DFT results

r2SCAN+rVV10 run on bare copper(111), tricarbonyl(trimethylenemethane)ruthenium adsorbed on a full inhibitor layer of 1-hexene (bound by BuCHCH2 → C6H11* + ½ H2; 2.7 per nm²), surface cell area 1.48 nm² finished: d_min(O_molecule–Cu_surface) = 3.33 Å, height of the precursor's Ru relative to the undisturbed layer's topmost non-H atom = 0.9 Å, q_Bader of the adsorbed molecule = -0.03 e